Formula & Case & Method & Remark & Log10 of the defect's diffusivity in cm²/s (charge +1, at 100 °C) & Log10 of the defect's diffusivity in cm²/s (charge +1, at 200 °C) & Log10 of the defect's diffusivity in cm²/s (charge +1, at 300 °C) & Log10 of the defect's diffusivity in cm²/s (charge +1, at 400 °C) \\
\hline
H_i in a-InGaZnO4 & independent structural model 5 with 168 atoms & r²SCAN + transition-state theory & a learned potential made the glass; the activation energy is too high, to judge by measurements & -17.4 & -14.1 & -12.0 & -10.5 \\